When a C atom (in C4H12NSi; bonded to 2 H, N and C; one of 2 alike) of the adsorbed product of the step Si-H* + SiH2(NEt2)2 → Si-SiH2(NEt2)* + HNEt2 on Si(100)-(2×1):H with H–Si–Si–H dimers (at a coverage of 0.85/nm²) is calculated with r2SCAN ΔSCF on r2SCAN+rVV10 geometries (remark: its lab check passed, but had no case like this; the product may have lower forms), the C 1s binding energy (referenced to the vacuum level of the adsorbate-free surface, calibrated to one measured line) is 290.53 eV.

When the reaction O-[C3H9Si]* + CoCp2 → O-Co(C5H5)* + [C3H9Si]C5H5 (CoCp2 = bis(cyclopentadienyl)cobalt) at a full inhibitor layer of (dimethylamino)trimethylsilane (bound by SiMe3(NMe2) + H* → SiC3H9* + C2H7N; 2.8 per nm²), less one molecule per cell, on amorphous SiO2 with 4.1 OH per nm² (1.45 nm² cell, gas at 10 Pa) is calculated with transition-state theory on rev-vdW-DF2//r2SCAN+rVV10 (remark: not checked against measurements; a structure isn't fully relaxed; from a constrained structure, not a true saddle; one patch of a glass that a learned potential made; the final products' energy is unknown; the slab has a lower form; with estimated vibrations), the log₁₀ of the net reaction rate per surface site (s⁻¹) at 150 °C, side reactions ignored is -32.5, the log₁₀ of the net reaction rate per surface site (s⁻¹) at 250 °C, side reactions ignored is -26.6 and the log₁₀ of the net reaction rate per surface site (s⁻¹) at 350 °C, side reactions ignored is -22.5.

When m-Hf$_{0.5}$Zr$_{0.5}$O$_{2}$ (space group P21/c) with substitutional Y at 6.25% and Gd at 6.25% of cation sites plus charge-compensating vacancies at 3.12% of O sites (stress-free, Hf$_{14}$Zr$_{14}$Y$_{2}$Gd$_{2}$O$_{62}$ SQS supercell, one configuration) is calculated with r2SCAN+rVV10, the average dynamical charge of Y, Born (transverse) is 3.89 e, the average dynamical charge of Hf, Born (transverse) is 5.12 e, the average dynamical charge of Zr, Born (transverse) is 5.18 e, the average dynamical charge of Gd, Born (transverse) is 4.03 e and the average dynamical charge of O, Born (transverse) is -2.58 e.

We ran HSE06 on r2SCAN geometries on an H atom (neighbours In at 1.95 Å (which has 5 O); nearest O at 2.05 and 2.26 Å) with the most spin in its sphere at interstitial H (charge 0; as H on metal; nearest metals In at 1.9 Å, Ga at 2.3 Å, In at 2.5 Å, Ga at 2.9 Å and In at 3.1 Å) in amorphous In-Ga-O with In:Ga = 1:1 (remark: a learned potential made the glass; the structure isn't a minimum in HSE06; this form is never the stable one in HSE06) and found that its ¹H isotropic hyperfine coupling constant is 974 MHz, its principal hyperfine parameter A$_{ii}$ of ¹H (smallest in magnitude) is 968 MHz, its principal ¹H hyperfine coupling constant of intermediate magnitude is 974 MHz and its principal ¹H hyperfine coupling constant of greatest magnitude is 980 MHz.

We ran transition-state theory on HSE06-D3(BJ)//r2SCAN+rVV10 on the reaction Ru(PhEt)(Et-chd·H)* + H2 → Ru(Et-chd·H)(H2)* + PhEt (with the co-reactant's H-H bond parted) on O-Ru(PhEt)(Et-chd·H)* on a-TiO$_{2}$ (4.1 OH per nm²), formed by reaction of Ru(PhEt)(Et-chd) with O-H* (1.46 nm² slab cell, gas phase at 10 Pa) (remark: not checked against measurements; a lower path may exist; from a constrained structure, not a true saddle; one patch of a glass that a learned potential made; the precursor's own reaction is doubtful; with estimated vibrations) and found that its Arrhenius activation energy for reaction from the adsorbed state (250 °C) is 0.41 eV, its log10 of the first-order rate constant for reaction of the adsorbed species, in s⁻¹, at 250 °C is 7.6 and its base-10 logarithm of the reactive sticking coefficient, 250 °C is -6.2.

When the gas-phase dissociative electron attachment e⁻ + ZnCl(NMe2) → ZnCl⁻ + NMe2 is calculated with r2SCAN-D4//ωB97X-D3(BJ) (remark: not checked against measurements), the thermochemical threshold E$_{th}$(0 K) is 0.56 eV.

We ran HSE06 on r2SCAN geometries on a Zn atom (bonded to 4 O; 3.74 Å from the defect) at an O vacancy holding one H (charge +1; as H on metal; the missing O was bonded to 1 In, 1 Ga and 1 Zn; nearest metals Ga at 1.8 Å, Zn at 2.1 Å, In at 2.4 Å, Zn at 3.0 Å and Ga at 3.5 Å) in amorphous InGaZnO$_{4}$ (remark: such values missed their lab check; a learned potential made the glass; includes a lasting rearrangement of the glass) and found that its zinc-67 quadrupolar coupling C_Q is -16.6 MHz.

When the aqueous cleavage of the Si-O bond of Si(OPO(OH)2)(OSiH3)2-OSiH3 (a cluster model of SiO2) by acid hydrolysis with H3O⁺ (3 further explicit waters, etchant at 1 mol/L, associative path) is calculated with PBE0-D3(BJ)/SMD//B3LYP-D4 (remark: this method missed its lab check; probably too high, as the hydronium must stay beside the bond), the Gibbs energy ΔG of the post-reactive complex relative to the reactants at infinite separation (25 °C) is 19.1 kJ/mol.

When Si-H bond cleavage in Si(SiH$_{3}$)$_{2}$(OH)-H (Si cluster model) by aqueous HF (with 3 extra explicit water molecules and 1 M etchant, via an associative route) is calculated with DLPNO-CCSD(T)/CBS//B3LYP-D4 plus ωB97M-V/SMD solvation (remark: this method missed its lab check), the relative Gibbs energy of the pre-reactive complex (25 °C, separated reactants as zero) is 22.5 kJ/mol, the free energy of the adduct intermediate relative to the isolated reactants at 25 °C is 76.3 kJ/mol, the Gibbs free energy of TS2 (Si–H bond cleavage with H transfer) relative to the separated reactants at 25 °C is 76.1 kJ/mol and the Gibbs energy ΔG of the post-reactive complex relative to the reactants at infinite separation (25 °C) is -69.1 kJ/mol.

We ran r2SCAN with HSE06 band edges + a polaron self-interaction correction on lithium replacing aluminum (LiAl) in wurtzite AlN (P6$_{3}$mc, No. 186) (under the most favourable growth conditions for the dopant, Δμ_Li = -0.56 eV and Δμ_Al = -2.23 eV relative to the elemental phases) (remark: not checked against measurements) and found that its formation energy in the -1 charge state with the Fermi level at the valence band maximum is 5.70 eV.

We ran rev-vdW-DF2//r2SCAN+rVV10 on the reaction 1/2 N2(g) → N(surface) on initially bare Cu(111), after adsorbing 1.5 N per nm² (0.66 nm² cell) (remark: r2SCAN+rVV10 missed its lab check) and found that its avg. reaction energy, zero to current coverage is 1.41 eV.

When a nonpolar o-phase (Pbcn) HfO$_{2}$ (100) film with 6 layers of metal ions and vacuum on both sides (clean surfaces, biaxial strain ε = +1.5%, indices of the 4.9 × 5.7 × 5.2 Å bulk cell) is calculated with r2SCAN+rVV10 (remark: not checked against measurements; the k-mesh can miss a band edge), the E$_{vac}$ − E$_{CBM}$(bulk) averaged over both faces is 2.97 eV.